Calculated properties

Calculations on LiTiPb2O6 (I4/m) with LDA yield a density of states N(E) averaged over approximately E_F ± 0.2 eV of 0.316 states/eV per atom.
With PBEsol+SOC, we obtain for MgTi4Ag2Zn (R-3m) a density of states N(E) averaged over approximately E_F ± 0.2 eV of 0.963 states/eV per atom, a maximum local spin moment of 0.822 Bohr magnetons and a largest magnitude of the atomic orbital moment μ_L of 0.014 Bohr magnetons.
Calculations on Cr3GeP (Cmcm) with r²SCAN yield a density of states N(E) averaged over approximately E_F ± 0.2 eV of 0.923 states/eV per atom.
With LAK, we obtain for Ca6AlSnO2 (Fm-3m) a density of states N(E) averaged over approximately E_F ± 0.2 eV of 0.542 states/eV per atom.